Simulation summary

crystal & space group & system & method & remark & result \\
\hline
RuAl (ruthenium aluminide) & Pm-3m & (111) surface plane, slab thickness 15.5 Å, surface cell 1×1, ions relaxed, plane spacing d = 0.86 Å at the cut, as-cut terminations Ru and Al, Ru side, Ru atom nearest the vacuum & DFT (r2SCAN) & r2SCAN probably overstates the clean faces' magnetism & z − z_bulk (z along the outward surface normal) -0.18 angstrom; in-plane shift Δr_∥ from the bulk lattice site 0.00 angstrom; Bader charge -1.13 e; shortest Ru-Al interatomic distance 2.486 angstrom; atomic moment μ_at 1.34 μ_B \\
TiN (titanium nitride) & Fm-3m & A step, running along a close-packed direction and exposing a square microfacet, on N-terminated (111) terraces, 1 ML step without reconstruction, from vicinal (335) (w_terrace = 9.5 Å), 2nd most stable step-edge termination at mid-range μ in PBEsol, CN_min = 3 (Ti), ΔN_N = −1.3 per period referenced to bulk and terraces, site average over 3-coordinate N, neighbour cutoff 2.53 Å & DFT-PBEsol & - & z − z_bulk (z along the outward normal of the vicinal surface) -0.17 angstrom; average bond length change relative to bulk -9.4 % \\
Al3Sc & - & open step along [11-2] on the (111) surface, L12 structure, unreconstructed, one layer high, from the vicinal (132) surface with terraces 5.8 Å wide, second lowest-energy edge termination in PBEsol at midway chemical potentials, whose least coordinated atom is Al with 6 neighbours, with 0.33 fewer Sc atoms per period than the crystal and its terraces would have, for the Al atom with 8 neighbours within 3.46 Å & DFT-PBEsol & - & z − z_bulk (z along the outward normal of the vicinal surface) -0.03 angstrom; average bond length change relative to bulk -1.3 % \\
NiAl (nickel monoaluminide) & Pm-3m & (100) surface plane, Ni termination, Al site 1.28 Å deeper than the outermost atom, 17.2 Å slab with Al-terminated back face, cleaved at a 1.43 Å interplanar gap, geometry optimized with 1×1 periodicity & DFT (r2SCAN) & r2SCAN probably overstates the clean faces' magnetism & z − z_bulk (z along the outward surface normal) 0.05 angstrom; in-plane shift Δr_∥ from the bulk lattice site 0.00 angstrom; Bader charge 1.87 e; shortest Al-Ni interatomic distance 2.395 angstrom \\